Simulation summary

* V2Al5 (P4/mbm), (100) surface, 9.0 Å film: GGA-PBEsol mean nearest-neighbour (NN) spacing 2.616 angstrom, vertical distance between the film's topmost and bottommost nuclei 8.208 angstrom, shortest interatomic distance 2.579 angstrom
* zinc-blende BP (No. 216), (1 1 0) slab, 8.0 Å film: GGA-PBEsol mean nearest-neighbour (NN) spacing 1.921 angstrom, vertical distance between the film's topmost and bottommost nuclei 6.695 angstrom, shortest interatomic distance 1.893 angstrom
* FeNiB₂ (No. 31), (0 1 0) slab, 10.2 Å film: GGA-PBEsol mean nearest-neighbour (NN) spacing 1.942 angstrom, vertical distance between the film's topmost and bottommost nuclei 9.101 angstrom, shortest interatomic distance 1.807 angstrom
* tetrataenite (NiFe), (1 0 1) slab, 12.1 Å film: GGA-PBEsol mean nearest-neighbour (NN) spacing 2.447 angstrom, vertical distance between the film's topmost and bottommost nuclei 10.08 angstrom, shortest interatomic distance 2.434 angstrom
* PdGe, (001) thin film, about 10 Å thick, with Al for the outermost Ge: GGA-PBE mean nearest-neighbour (NN) spacing 2.498 angstrom, distance between the outermost atomic planes 7.838 angstrom, minimum distance d_min from a substitution site to any atom in the rest of the slab 2.460 angstrom
* cubic Ag₂O (No. 224), (1 1 1) slab, 5.4 Å film: r²SCAN mean nearest-neighbour (NN) spacing 2.063 angstrom, vertical distance between the film's topmost and bottommost nuclei 4.171 angstrom, shortest interatomic distance 2.034 angstrom
* W₃Ge₂Si₄ (No. 42), (0 1 0) slab, 13.8 Å film: GGA-PBEsol mean nearest-neighbour (NN) spacing 2.554 angstrom, vertical distance between the film's topmost and bottommost nuclei 11.88 angstrom, shortest interatomic distance 2.473 angstrom
* SrAgSeF (No. 129), (1 0 0) slab, 8.4 Å film: GGA-PBE mean nearest-neighbour (NN) spacing 2.529 angstrom, vertical distance between the film's topmost and bottommost nuclei 6.487 angstrom, shortest interatomic distance 2.359 angstrom
* fluorite-type SrF₂, (1 1 0) slab, 4.1 Å film: r²SCAN mean nearest-neighbour (NN) spacing 2.383 angstrom, vertical distance between the film's topmost and bottommost nuclei 2.086 angstrom, shortest interatomic distance 2.383 angstrom
* 1T'-MoTe₂, freestanding sheet, 2 layers: PBE+D3(BJ) mean nearest-neighbour (NN) spacing 2.732 angstrom, distance between the outermost atomic planes 10.86 angstrom, average layer-to-layer distance 6.741 angstrom
* Ti₂WGe₆ (No. 21), (0 0 1) slab, 13.4 Å film: GGA-PBEsol mean nearest-neighbour (NN) spacing 2.602 angstrom, vertical distance between the film's topmost and bottommost nuclei 11.35 angstrom, shortest interatomic distance 2.563 angstrom
* Mo, (0 0 1) slab, 7.9 Å film: GGA-PBE mean nearest-neighbour (NN) spacing 2.662 angstrom, vertical distance between the film's topmost and bottommost nuclei 6.024 angstrom, shortest interatomic distance 2.638 angstrom
* CaGa₂As₂ (No. 166), (11-20) slab, 8.1 Å film: GGA-PBE mean nearest-neighbour (NN) spacing 2.554 angstrom, vertical distance between the film's topmost and bottommost nuclei 6.353 angstrom, shortest interatomic distance 2.402 angstrom
* NiCu2 (Immm), (100) surface, 6.2 Å film: GGA-PBEsol mean nearest-neighbour (NN) spacing 2.416 angstrom, vertical distance between the film's topmost and bottommost nuclei 4.890 angstrom, shortest interatomic distance 2.341 angstrom
* wurtzite HgS (P63mc), (11-20) surface, 8.3 Å film: GGA-PBEsol mean nearest-neighbour (NN) spacing 2.477 angstrom, vertical distance between the film's topmost and bottommost nuclei 6.579 angstrom, shortest interatomic distance 2.464 angstrom
* VFe, (110) thin film, about 10 Å thick, with Co for the outermost V: GGA-PBE (remark: doubtful) mean nearest-neighbour (NN) spacing 2.450 angstrom, distance between the outermost atomic planes 8.228 angstrom, minimum distance d_min from a substitution site to any atom in the rest of the slab 2.439 angstrom
* ordered InP₀.₅As₀.₅ (No. 156), (11-20) slab, 6.4 Å film: GGA-PBE mean nearest-neighbour (NN) spacing 2.585 angstrom, vertical distance between the film's topmost and bottommost nuclei 4.862 angstrom, shortest interatomic distance 2.529 angstrom
* GaAlSbAs (No. 160), (11-20) slab, 8.3 Å film: r²SCAN mean nearest-neighbour (NN) spacing 2.491 angstrom, vertical distance between the film's topmost and bottommost nuclei 7.175 angstrom, shortest interatomic distance 2.430 angstrom
* ZnO, (10-10) thin film, about 8 Å thick, with S for the outermost O: GGA-PBEsol mean nearest-neighbour (NN) spacing 2.000 angstrom, distance between the outermost atomic planes 7.943 angstrom, minimum distance d_min from a substitution site to any atom in the rest of the slab 2.191 angstrom
* hcp Sc (P63/mmc), (0001) surface, 5.1 Å film: GGA-PBEsol mean nearest-neighbour (NN) spacing 3.008 angstrom, vertical distance between the film's topmost and bottommost nuclei 2.339 angstrom, shortest interatomic distance 3.008 angstrom
* ZrGeTe (No. 129), (1 0 0) slab, 5.8 Å film: GGA-PBE mean nearest-neighbour (NN) spacing 2.853 angstrom, vertical distance between the film's topmost and bottommost nuclei 4.134 angstrom, shortest interatomic distance 2.712 angstrom
* MnGe (No. 198), (0 0 1) slab, 7.1 Å film: GGA-PBE mean nearest-neighbour (NN) spacing 2.451 angstrom, vertical distance between the film's topmost and bottommost nuclei 5.764 angstrom, shortest interatomic distance 2.418 angstrom
* 1T-NbSe2 (P-3m1), sheet, 2 layers: PBE+D3(BJ) mean nearest-neighbour (NN) spacing 2.597 angstrom, distance between the outermost atomic planes 9.521 angstrom, average layer-to-layer distance 6.132 angstrom
* MnAu₄ (No. 87), (1 1 0) slab, 4.5 Å film: GGA-PBEsol mean nearest-neighbour (NN) spacing 2.686 angstrom, vertical distance between the film's topmost and bottommost nuclei 3.223 angstrom, shortest interatomic distance 2.656 angstrom
* MnSb (P63/mmc), (11-20) surface, 6.0 Å film: GGA-PBEsol mean nearest-neighbour (NN) spacing 2.658 angstrom, vertical distance between the film's topmost and bottommost nuclei 4.089 angstrom, shortest interatomic distance 2.631 angstrom
* anti-rutile Ti₂N, (1 0 0) slab, 9.8 Å film: GGA-PBEsol mean nearest-neighbour (NN) spacing 2.035 angstrom, vertical distance between the film's topmost and bottommost nuclei 8.790 angstrom, shortest interatomic distance 1.966 angstrom
* Cu₅Zn₂ (No. 166), (11-20) slab, 6.6 Å film: GGA-PBE mean nearest-neighbour (NN) spacing 2.507 angstrom, vertical distance between the film's topmost and bottommost nuclei 5.542 angstrom, shortest interatomic distance 2.444 angstrom
* TiMo2Si6 (C222), (001) surface, 13.0 Å film: GGA-PBE mean nearest-neighbour (NN) spacing 2.515 angstrom, vertical distance between the film's topmost and bottommost nuclei 10.97 angstrom, shortest interatomic distance 2.446 angstrom
* ordered Ga₀.₂Al₀.₈Sb (No. 44), (0 1 0) slab, 10.9 Å film: r²SCAN mean nearest-neighbour (NN) spacing 2.658 angstrom, vertical distance between the film's topmost and bottommost nuclei 9.239 angstrom, shortest interatomic distance 2.640 angstrom
* In, (111) thin film, about 8 Å thick, with Ti for the outermost In: GGA-PBE mean nearest-neighbour (NN) spacing 2.984 angstrom, distance between the outermost atomic planes 5.615 angstrom, minimum distance d_min from a substitution site to any atom in the rest of the slab 2.769 angstrom
* YHg (No. 221), (1 1 0) slab, 15.6 Å film: r²SCAN mean nearest-neighbour (NN) spacing 3.182 angstrom, vertical distance between the film's topmost and bottommost nuclei 13.07 angstrom, shortest interatomic distance 3.168 angstrom
* Si3C (R3m), (11-20) surface, 5.1 Å film: GGA-PBE mean nearest-neighbour (NN) spacing 1.986 angstrom, vertical distance between the film's topmost and bottommost nuclei 4.548 angstrom, shortest interatomic distance 1.813 angstrom